{"compound": "extra Mo atom in borosilicate glass with four B to 15 Si", "system": "Fermi level at the middle of the band gap", "method": "HSE06 on r²SCAN geometries", "remark": "not checked against measurements; the glass is a bond-switching model", "energetically favoured charge state [e]": 1}
{"compound": "amorphous In₂O₃ (a-In₂O₃)", "system": "In atom (neighbours O at 2.08, 2.13, 2.16, 2.20 and 2.23 Å; nearest metal In at 3.08 Å; 4.96 Å from the defect) at an O vacancy holding one H (charge 0; as H on metal; the missing O was bonded to 3 In; nearest metals In at 2.1 Å, In at 2.5 Å, In at 2.5 Å, In at 3.3 Å and In at 3.6 Å)", "method": "r2SCAN meta-GGA", "remark": "a learned potential made the glass; it may ionize in a larger cell; this form is never the stable one in HSE06", "spin-up minus spin-down s-electron count in the atomic PAW sphere [electrons]": 0.004, "atomic p spin population (PAW sphere) [electrons]": 0.002, "atomic d spin population ρ_d within the PAW radius [electrons]": 0.001}
{"compound": "zeta′-Au₅Sn", "system": "r2SCAN lattice parameters and atomic positions", "method": "r²SCAN with spin–orbit coupling + Boltzmann transport with a constant mean free path", "remark": "the same calculation in r2SCAN missed its lab check; the mean Hall coefficient's sign depends on the scattering that is assumed", "ordinary low-field Hall coefficient R_H for B ∥ a at 295 K (negative for electrons) [×10⁻¹⁰ m³/C]": 0.708, "low-field ordinary Hall coeff. (295 K, B ∥ c, n-type negative) [×10⁻¹⁰ m³/C]": 0.036, "directionally averaged low-field Hall coefficient R_0 at T = 295 K [×10⁻¹⁰ m³/C]": 0.484}
{"compound": "α-gallium nitride", "system": "interstitial W, overall spin moment 1 μB when the defect charge is +3, 2 μB when it is +2, metastable arrangement when it is +2", "method": "HISS", "remark": "such values missed their lab check", "vertical emission energy for radiative electron capture at charge state +3 [eV]": 0.98, "vertical photoionization energy for electron emission from charge state +2 [eV]": 2.53, "vertical PL energy, valence band hole captured by the defect at q = +2 [eV]": 1.52, "vertical photoionization energy for hole emission from charge state +3 [eV]": 3.08}
{"compound": "hexagonal WC", "space_group": "P-6m2", "system": "(11-20) top surface, current along [0001], single crystal with fully diffuse surfaces", "method": "r²SCAN + a Boltzmann size-effect model", "remark": "not checked against measurements; its bulk resistivity comes from a calculation that missed its lab check", "295 K resistivity of a square nanowire, 5 nm × 5 nm cross-section [μΩ·cm]": 53.8, "295 K resistivity of a square nanowire, 10 nm × 10 nm cross-section [μΩ·cm]": 34.4, "295 K resistivity of a square nanowire, 20 nm × 20 nm cross-section [μΩ·cm]": 23.8}
{"compound": "the reaction CF3* → CF2* + F* on Rh(211)", "method": "r²SCAN+rVV10//rev-vdW-DF2", "remark": "the same calculation in rev-vdW-DF2 missed its lab check; the slab's lower magnetic state isn't used", "activation energy from the adsorbed reactant [eV]": 0.25}
{"compound": "hydroxylated monoclinic HfO2(001), with 7.6 bridging OH per nm²", "system": "reaction O-H* + ZrCl4 → O-ZrCl3* + HCl (first ligand exchange), simulation cell of area 1.06 nm²", "method": "HSE06-D3(BJ)//r²SCAN+rVV10", "post-reaction slab LUMO (vs. vacuum, any volatile product removed) [eV]": -2.97}
{"compound": "amorphous indium gallium zinc oxide with an atomic ratio of In:Ga:Zn = 1:3:2", "system": "In atom (neighbours O at 2.14, 2.24, 2.25, 2.28, 2.28 and 2.30 Å; nearest metal In at 3.33 Å; 5.19 Å from the defect) at an O vacancy holding one H (charge 0; as H on metal; the missing O was bonded to 2 Ga and 1 Zn; nearest metals Ga at 1.8 Å, Ga at 1.9 Å, Zn at 2.6 Å, Ga at 3.5 Å and Zn at 3.6 Å)", "method": "r2SCAN meta-GGA", "remark": "not checked against measurements; a learned potential made the glass; this method's Ga and In couplings were 30 to 70% too small in two measured radicals; the isotropic part lacks core polarization; this form is never the stable one in HSE06", "¹¹⁵In isotropic hyperfine coupling constant [MHz]": 65.1, "¹¹⁵In A-tensor principal value (smallest by absolute value) [MHz]": 64.3, "¹¹⁵In A-tensor principal value (middle by absolute value) [MHz]": 64.5, "¹¹⁵In HFCC (largest-magnitude principal component) [MHz]": 66.4}